Calculated properties

Crystal  Symmetry  Case  Theory  Remark  Result
Ga-Zn-O in the amorphous phase (Ga:Zn at. ratio 1:5)  -  Zn atom (bonded to 4 O; 2.63 Å from the defect) at interstitial H (charge -1; as a hydroxyl; nearest metals Zn at 2.4 Å, Zn at 2.4 Å, Zn at 2.6 Å, Zn at 2.6 Å and Zn at 3.3 Å)  r²SCAN  such values missed their lab check; a learned potential made the glass; it may ionize in a larger cell; metals trap two of the electrons, and in HSE06 such forms are almost never as stable as charge +1; includes a lasting rearrangement of the glass  quadrupole coupling C_Q of ⁶⁷Zn -19.8 MHz; field-gradient asymmetry η 0.46
β-Ga₂O₃  -  point defect Gaᵢ, total spin moment of 1 μB in the +2 charge state and 0 μB in the +1 charge state  HSE06  one charge is never the lowest (negative U)  mass-weighted displacement ΔQ between the charge states (+2/+1) 2.75 amu^½ Å; largest displacement of an atom between the charge states (+2/+1) 0.23 Å
Ti(CH₃CH(CH₂)CH₃)I3* + H* → TiI₃* + CH₃CH(CH₃)CH₃* on the Al-terminated Al₃Ti(110) surface  -  -  harmonic transition-state theory on rev-vdW-DF2  this method missed its lab check on barriers; the path may rise further; only an estimate, as no saddle converged  log10 of the forward rate constant in s⁻¹ (200 °C, per site at unit coverages) 5.5; log10 of the forward rate constant in s⁻¹ (300 °C, per site at unit coverages) 6.9; log10 of the forward rate constant in s⁻¹ (400 °C, per site at unit coverages) 7.9; log10 of the backward rate constant in s⁻¹ (300 °C, per site at unit coverages) 0.2
In-Ga-Zn oxide (amorphous, 5:1:3 metal atomic ratio)  -  In atom (bonded to 6 O; 2.53 Å from the defect) (the higher in shift of 2 such) at interstitial H (charge +1; as a hydroxyl; nearest metals In at 2.5 Å, In at 2.5 Å, In at 3.0 Å, In at 3.0 Å and In at 3.0 Å)  r²SCAN  not checked against measurements; a learned potential made the glass; without the cell's charged background, about 0.2 eV higher per unit of positive charge; with the core hole its sign may differ  initial-state In 1s binding-energy shift (relative to its element's mean in the defect-free film) -0.06 eV; initial-state In 1s binding-energy shift (relative to the same atom without the defect) -0.32 eV
the gas-phase ion-pair formation e⁻ + Mo(CO)3(NH3) → Mo(CO)3⁻ + NH3⁺ + e⁻  -  -  B2GP-PLYP-D3(BJ)//ωB97X-D3(BJ)  not checked against measurements  thermochemical threshold energy at 0 K 10.09 eV
the aqueous cleavage of the Si-O bond of Si(OH)3-OSi(OH)3 (a cluster model of SiO2) by two HF  -  3 further explicit waters, etchant at 1 mol/L, its parts already together, associative path  LC-ωPBE-D3(BJ)/SMD//B3LYP-D4  this method missed its lab check; the change with temperature is unreliable  log10 of the Eyring rate per bond in s⁻¹ (80 °C, 1 mol/L of preassociated etchant) 2.7
bare Co(0001) surface  -  surface Co atom (bonded to 9 Co, and to I of the adsorbate; 0.1 Å above the adsorbate-free surface's top heavy atom; one of 3 alike) beside reacted EtI (split into C2H5 (on Co) and I (on Co)), θ = 1.19 nm⁻²  PBEsol ΔSCF on r2SCAN+rVV10 geometries  its lab check passed, but had no case like this; its calibration, in a metal, may not carry over; other products may be lower; about the mean of a spin-split line  core-level Co 2p3/2 binding energy (from the Fermi level, calibrated to one measured line) 778.15 eV
a-Al₂O₃ slab with 7.2 surface OH per nm²  -  reaction AlMe2(OiPr) → AlC5H13O(H)* (in which the surface's O-H bond parts, with what it took from the surface in brackets; AlMe2(OiPr) = isopropoxodimethylaluminium), at a gas pressure of 10 Pa, in a 1.11 nm² simulation cell  transition-state theory on optB88-vdW//r2SCAN+rVV10  r2SCAN+rVV10 missed its lab check on sticking probabilities; includes a surface proton's move; no saddle was found; one patch of a glass that a learned potential made; the product can fall back, so it assumes a further step that takes 1 s; the slab has a lower form  log10 of the net rate per site in s⁻¹, ignoring competing reactions (150 °C) 0.2; log10 of the net rate per site in s⁻¹, ignoring competing reactions (250 °C) 0.3; log10 of the net rate per site in s⁻¹, ignoring competing reactions (350 °C) 0.3; log10 of the net rate per site in s⁻¹, ignoring competing reactions (450 °C) 0.1
4H-SiC  P6₃mc  Mg_{Si}-Hᵢ complex, 4H polytype, charge -1, Cs symmetry, local vibrational mode: the 2nd highest of 3, a bend or wag of H across its bond to C  RPBE at r2SCAN's lattice  -  harmonic wavenumber 1329 cm-1
Hf₂Ni₂Sn  P4₂/mnm  relaxed using the r2SCAN functional  r²SCAN  -  product ρλ of resistivity and mean free path (constant mean free path, along a) 34.6 ×10⁻¹⁶ Ω m²; product ρλ of resistivity and mean free path (constant mean free path, along c) 19.4 ×10⁻¹⁶ Ω m²; product ρλ of resistivity and mean free path (constant mean free path, from the conductivity's mean over directions) 27.4 ×10⁻¹⁶ Ω m²
diamond cubic Si  Fd3̄m  point defect Hf_{Si}, each chemical potential set to the energy per atom of the pure element  rev-vdW-DF2 with HSE06 band edges  not checked against measurements  formation energy with Fermi level in mid gap 2.28 eV; most stable charge with Fermi level in mid gap 0.00 e
gaseous SnMe(vinyl)  -  name: methyl(vinyl)tin  ωB97M-V//ωB97X-D3(BJ)  -  Sn 5p share of the orbital emptied by vertical ionization 44 %; Sn 5s share of the orbital emptied by vertical ionization 22 %; C 2p share of the orbital emptied by vertical ionization 22 %; H 1s share of the orbital emptied by vertical ionization 6 %; root-mean-square radius of the orbital emptied by vertical ionization 1.9 Å
OH⁻ attack on Ge(OH)₃-H in water leading to Ge–H cleavage  -  3 added explicit waters, c(etchant) = 1 mol/L, along the associative path  ωB97M-V/C-PCM//B3LYP-D4  this method missed its lab check; ωB97M-V's barriers for Ge and SiGe are far above those from measured etch rates  Gibbs energy barrier at 25 °C (largest rise from the reactants or any minimum reached first) 85.0 kJ/mol; log10 of the Eyring rate per bond in s⁻¹ (25 °C, 1 mol/L of etchant) -2.1
near-interfacial V_O in an amorphous HfO₂/InGaZnO₄ bilayer, both layers amorphous  -  with the Fermi level at the a-InGaZnO₄ VBM and O₂ molecules as reference state, 4.3 Å into a-HfO₂ from interface 1, 3 hafnium neighbors  HSE06  one site in one model; a charge may be bound only by the small cell; not checked against measurements  formation energy (charge 0) 6.19 eV
isolated neutral Al–Bi atom pair  -  most stable electronic state found, E = 0 for the dissociated atoms  scalar-relativistic ωB97M-V  not checked against measurements; lacks spin-orbit coupling, which matters here  interaction energy (1.6 Å apart) 11.39 eV; interaction energy (1.8 Å apart) 4.237 eV; interaction energy (2 Å apart) 0.901 eV; interaction energy (2.2 Å apart) -0.691 eV; interaction energy (2.4 Å apart) -1.443 eV
amorphous InGaZnO4 of low density (4.75 g/cm³)  -  O atom (neighbours Ga at 1.84 Å (which has 4 O), Zn at 1.89 Å (3 O), In at 2.09 Å (4 O); 2.82 Å from the defect) at an O vacancy (charge +2; the missing O was bonded to 1 In, 1 Ga and 1 Zn; nearest metals In at 2.3 Å, Zn at 2.4 Å, Ga at 2.7 Å, Zn at 2.9 Å and Zn at 3.5 Å)  LAK ΔSCF on r2SCAN geometries  not checked against measurements; a learned potential made the glass; includes a lasting rearrangement of the glass; without the cell's charged background, about 0.2 eV higher per unit of positive charge  core-level O 1s binding-energy shift (relative to its element's mean in the defect-free film) 0.98 eV
perovskite SrTiO3 with 4 Ba for Sr in 8 formula units  -  one quasi-random cell, (001) film at +1% biaxial strain, space group Ama2, pseudocubic axes a ≤ b  LDA  not checked against measurements; for one orientation of the dopants; omits the quantum motion that keeps real SrTiO3 non-polar; includes local shifts around the defects  mean polar displacement of Ti along a 0.091 Å; mean polar displacement of Ti along b 0.091 Å; mean polar displacement of Ti along c 0.000 Å
cleavage of the RuHCl₂–Cl bond in gas-phase RuHCl₃  -  -  B2GP-PLYP-D3(BJ)//ωB97X-D3(BJ)  not checked against measurements; a ground state's spin is unsure  bond dissociation energy at 0 K 2.61 eV
adsorbed Au cluster of size n = 5 on W(110)  -  putative global minimum, unreacted with the surface  r2SCAN+rVV10  this method missed its lab check; a larger cell may hold a lower, longer shape  energy to detach one atom as an isolated adatom 0.06 eV
the reaction CH3C(O)CHCHCHCH* → CH2C(O)CHCHCHCH* + H* on Ir(211)  -  -  optB88-vdW//rev-vdW-DF2  not checked against measurements  reaction energy (each species adsorbed separately) -0.61 eV
(0001) surface of wurtzite CoO bearing 5.7 bridging OH groups per square nanometre, representing cobalt native oxide  -  reaction MoCl5 → MoCl4* + Cl* at a full inhibitor layer of acetic acid (bound by AcOH + OH* → C2H3O2* + H2O; 5.7 per nm²), in-plane cell area 1.40 nm²  optB88-vdW//r2SCAN+rVV10  not checked against measurements; a higher saddle may lie on the way; from a constrained structure, not a true saddle; its electronic state is in doubt; the constraint may raise the top; this method nearly closes the oxide's gap  transition-state energy (relative to the separated reactants) 1.81 eV; shift of the transition-state energy by the inhibitor (inhibited less uninhibited surface, each at its best site) 5.77 eV
anatase (TiO₂)  -  point defect Al_{Ti}, charge state -1  r²SCAN  such values missed their lab check, which had only other elements  initial-state Ti 2p binding-energy shift from the perfect crystal (mean over 4 atoms 3.0 Å from the defect's centre) -0.12 eV; initial-state Ti 2p binding-energy shift from the perfect crystal (mean over 4 atoms 3.7 Å from the defect's centre) -0.17 eV
pristine Cu(111)  -  reaction C6H6N* + H2 → aniline + H* at a full inhibitor layer of aniline (bound by aniline → C6H6N* + ½ H2; 5.4 per nm²), in-plane cell area 1.48 nm²  optB88-vdW//r2SCAN+rVV10  r2SCAN+rVV10 missed its lab check on layers' densities and losses  reaction energy (from the separated reactants to the adsorbed products) -0.42 eV; reaction energy (from the separated reactants to the separated products) 0.51 eV; reaction energy (from the separated reactants to the separated products, with the surface annealed) 0.21 eV; desorption energy of the gaseous product 0.93 eV
one F atom replacing one O atom in amorphous In-Zn oxide (In:Zn atomic ratio 1:2)  -  O site with d(O–Zn) = 1.99 Å and d(O–In) = 2.17, 2.19, 2.35 Å in the defect-free cell, εF at CBM, μ = ½E(F₂) and ½E(O₂)  r²SCAN  a learned potential made the glass; not checked against measurements; one site in one model  formation energy (charge +1) -1.63 eV